DFT results

r²SCAN shifted to the HSE06 gap predicts that PbZrO3 [Pnma] has a refractive index at long wavelengths of 2.37, an electronic permittivity of 5.62, a refractive index at 589 nm of 2.46, a birefringence at long wavelengths of 0.024, a birefringence at 589 nm of 0.026 and a Abbe number of 21. As measured, PbZrO3 (Pbam) has a refractive index of 2.18 (at 589 nm, middle principal value) and an electronic permittivity of 4.8.
r²SCAN shifted to the HSE06 gap predicts that Y₂CS [R-3m] has a refractive index at long wavelengths of 3.55, an electronic permittivity of 12.6, a refractive index at 589 nm of 3.17, a birefringence at long wavelengths of 0.303, a birefringence at 589 nm of 0.298 and an onset of direct absorption at 1 per μm of 0.74 eV.
r²SCAN shifted to the HSE06 gap + SOC predicts that Na₂PtC₂ [P-3m1] has a refractive index at long wavelengths of 3.12, an electronic permittivity of 9.76, a refractive index at 589 nm of 2.58, a birefringence at long wavelengths of 2.175, a birefringence at 589 nm of 0.831 and an onset of direct absorption at 1 per μm of 0.78 eV.
r²SCAN shifted to the HSE06 gap predicts that Rb₂TeF₈ [Imm2] has a refractive index at long wavelengths of 1.45, an electronic permittivity of 2.09, a refractive index at 589 nm of 1.46, a birefringence at long wavelengths of 0.031, a birefringence at 589 nm of 0.033 and a Abbe number of 71.
r²SCAN+rVV10 shifted to the HSE06 gap predicts that Cs₂SrU₃S₈ [R3m] has a refractive index at long wavelengths of 2.14, an electronic permittivity of 4.58, a refractive index at 589 nm of 2.40, a birefringence at long wavelengths of 0.405, a birefringence at 589 nm of 0.706 and an onset of direct absorption at 1 per μm of 2.69 eV.
r²SCAN shifted to the HSE06 gap predicts that FrCaAlF₆ [Imma] has a refractive index at long wavelengths of 1.46, an electronic permittivity of 2.12, a refractive index at 589 nm of 1.46, a birefringence at long wavelengths of 0.004, a birefringence at 589 nm of 0.004 and a Abbe number of 100.
r²SCAN+U+rVV10 shifted to the HSE06 gap gives MoBr₂Cl₃ [P-1] a refractive index at long wavelengths of 2.68, an electronic permittivity of 7.18, a refractive index at 589 nm of 2.48, a birefringence at long wavelengths of 0.298, a birefringence at 589 nm of 1.278 and an onset of direct absorption at 1 per μm of 1.14 eV.
r²SCAN shifted to the HSE06 gap predicts that HfNb₄S₈ [P6₃/mmc] has a refractive index at long wavelengths of 3.74, an electronic permittivity of 14.0, a refractive index at 589 nm of 4.25, a birefringence at long wavelengths of 0.533, a birefringence at 589 nm of 0.871 and an onset of direct absorption at 1 per μm of 0.88 eV.
r²SCAN shifted to the HSE06 gap predicts that Ba₃MgH₈ [P6₃mc] has a refractive index at long wavelengths of 2.05, an electronic permittivity of 4.19, a refractive index at 589 nm of 2.13, a birefringence at long wavelengths of 0.027, a birefringence at 589 nm of 0.034 and a Abbe number of 17.
r²SCAN shifted to the HSE06 gap predicts that Gd₄NCl₅ [C2/m] has a refractive index at long wavelengths of 4.32, an electronic permittivity of 18.6, a refractive index at 589 nm of 2.56, a birefringence at long wavelengths of 3.281, a birefringence at 589 nm of 0.296 and an onset of direct absorption at 1 per μm of 0.48 eV.
r²SCAN shifted to the HSE06 gap predicts that sodium tetrathiostannate [P-42₁c] has a refractive index at long wavelengths of 2.01, an electronic permittivity of 4.04, a refractive index at 589 nm of 2.10, a birefringence at long wavelengths of 0.013, a birefringence at 589 nm of 0.010 and a Abbe number of 15.
r²SCAN shifted to the HSE06 gap + SOC gives Rb4U5O16Cl2 [P21/c] a refractive index at long wavelengths of 1.86, an electronic permittivity of 3.48, a refractive index at 589 nm of 1.91, a birefringence at long wavelengths of 0.017, a birefringence at 589 nm of 0.022 and a Abbe number of 24.
r²SCAN shifted to the HSE06 gap gives Zn₄V₂O₉ [P2₁] a refractive index at long wavelengths of 2.06, an electronic permittivity of 4.23, a refractive index at 589 nm of 2.12, a birefringence at long wavelengths of 0.054, a birefringence at 589 nm of 0.063 and a Abbe number of 23.
r²SCAN+U shifted to the HSE06 gap gives CsCrUO₆ [P2₁/c] a refractive index at long wavelengths of 1.93, an electronic permittivity of 3.73, a refractive index at 589 nm of 1.99, a birefringence at long wavelengths of 0.102, a birefringence at 589 nm of 0.089 and a Abbe number of 21.
r²SCAN shifted to the HSE06 gap gives Li₂NbS₃ [P-1] a refractive index at long wavelengths of 2.93, an electronic permittivity of 8.58, a refractive index at 589 nm of 2.91, a birefringence at long wavelengths of 0.396, a birefringence at 589 nm of 0.689 and an onset of direct absorption at 1 per μm of 1.23 eV.
r²SCAN+U shifted to the HSE06 gap predicts that KV4(P4O13)(PO4)(P2O7) [P-1] has a refractive index at long wavelengths of 1.69, an electronic permittivity of 2.86, a refractive index at 589 nm of 1.72, a birefringence at long wavelengths of 0.050, a birefringence at 589 nm of 0.060 and a Abbe number of 35.
r²SCAN+rVV10 shifted to the HSE06 gap gives CaMn₂Sb₂ [P-3m1] a refractive index at long wavelengths of 3.11, an electronic permittivity of 9.67, a refractive index at 589 nm of 3.87, a birefringence at long wavelengths of 0.121, a birefringence at 589 nm of 0.340 and an onset of direct absorption at 1 per μm of 1.94 eV.
r²SCAN+U shifted to the HSE06 gap gives NaCe₂TaO₆ [P2₁/c] a refractive index at long wavelengths of 1.96, an electronic permittivity of 3.83, a refractive index at 589 nm of 1.99, a birefringence at long wavelengths of 0.046, a birefringence at 589 nm of 0.048 and a Abbe number of 44.
r²SCAN shifted to the HSE06 gap predicts that Ag2CrO4 [Fddd] has a refractive index at long wavelengths of 2.54, an electronic permittivity of 6.46, a refractive index at 589 nm of 2.92, a birefringence at long wavelengths of 0.065, a birefringence at 589 nm of 0.442 and an onset of direct absorption at 1 per μm of 1.67 eV.
r²SCAN shifted to the HSE06 gap gives Ba₄SrSn₅O₁₅ [R-3m] a refractive index at long wavelengths of 1.98, an electronic permittivity of 3.91, a refractive index at 589 nm of 2.03, a birefringence at long wavelengths of 0.000, a birefringence at 589 nm of 0.000 and an onset of direct absorption at 1 per μm of 3.18 eV.
r²SCAN+rVV10 shifted to the HSE06 gap gives C₁₁H₈AgN₅O₃ [P-1] a refractive index at long wavelengths of 1.87, an electronic permittivity of 3.48, a refractive index at 589 nm of 1.93, a birefringence at long wavelengths of 0.397, a birefringence at 589 nm of 0.454 and a Abbe number of 18.
r²SCAN shifted to the HSE06 gap gives Ba2ZnTeO6 [R-3m] a refractive index at long wavelengths of 1.94, an electronic permittivity of 3.75, a refractive index at 589 nm of 1.97, a birefringence at long wavelengths of 0.005, a birefringence at 589 nm of 0.005 and a Abbe number of 39.
r²SCAN+rVV10 shifted to the HSE06 gap predicts that Cs₃Sc₃PaSe₈ [R-3m] has a refractive index at long wavelengths of 2.28, an electronic permittivity of 5.19, a refractive index at 589 nm of 2.38, a birefringence at long wavelengths of 0.155, a birefringence at 589 nm of 0.227 and an onset of direct absorption at 1 per μm of 1.86 eV.
r²SCAN+U shifted to the HSE06 gap predicts that Ca₆MoO₈ [I4/mmm] has a refractive index at long wavelengths of 1.92, an electronic permittivity of 3.70, a refractive index at 589 nm of 1.97, an onset of direct absorption at 1 per μm of 3.48 eV, a calculated onset above band gap of 1.67 eV and an onset of direct absorption at 10 per μm of 4.15 eV.
r²SCAN+rVV10 shifted to the HSE06 gap predicts that Si₂Se₃S [Cm] has a refractive index at long wavelengths of 2.22, an electronic permittivity of 4.95, a refractive index at 589 nm of 2.31, a birefringence at long wavelengths of 0.263, a birefringence at 589 nm of 0.293 and a Abbe number of 19.
r²SCAN+U shifted to the HSE06 gap gives Ac₂MgCrO₆ [P2₁/c] a refractive index at long wavelengths of 2.16, an electronic permittivity of 4.67, a refractive index at 589 nm of 2.27, a birefringence at long wavelengths of 0.091, a birefringence at 589 nm of 0.139 and an onset of direct absorption at 1 per μm of 2.62 eV.
r²SCAN+U shifted to the HSE06 gap gives CaNi2RuO6 [R3] a refractive index at long wavelengths of 2.75, an electronic permittivity of 7.59, a refractive index at 589 nm of 2.02, a birefringence at long wavelengths of 0.303, a birefringence at 589 nm of 1.400 and an onset of direct absorption at 1 per μm of 1.88 eV.
r²SCAN shifted to the HSE06 gap + SOC predicts that C₄H₉Br₂NO₂Pb₂ [P-1] has a refractive index at long wavelengths of 1.95, an electronic permittivity of 3.81, a refractive index at 589 nm of 2.03, a birefringence at long wavelengths of 0.097, a birefringence at 589 nm of 0.123 and a Abbe number of 17.
r²SCAN shifted to the HSE06 gap predicts that BaMg₂(PO₄)₂ [P-3] has a refractive index at long wavelengths of 1.54, an electronic permittivity of 2.36, a refractive index at 589 nm of 1.55, a birefringence at long wavelengths of 0.006, a birefringence at 589 nm of 0.006 and a Abbe number of 75.
r²SCAN+rVV10 shifted to the HSE06 gap gives KNdGeS₄ [P2₁] a refractive index at long wavelengths of 2.21, an electronic permittivity of 4.88, a refractive index at 589 nm of 2.30, a birefringence at long wavelengths of 0.087, a birefringence at 589 nm of 0.107 and a Abbe number of 18.
r²SCAN+rVV10 shifted to the HSE06 gap gives C₁₂H₈CuN₂O₄ [C2/c] a refractive index at long wavelengths of 1.77, an electronic permittivity of 3.13, a refractive index at 589 nm of 1.80, a birefringence at long wavelengths of 0.428, a birefringence at 589 nm of 0.464 and a Abbe number of 32.
r²SCAN+rVV10 shifted to the HSE06 gap predicts that C6H8N2O [P21/c] has a refractive index at long wavelengths of 1.74, an electronic permittivity of 3.02, a refractive index at 589 nm of 1.78, a birefringence at long wavelengths of 0.219, a birefringence at 589 nm of 0.246 and a Abbe number of 23.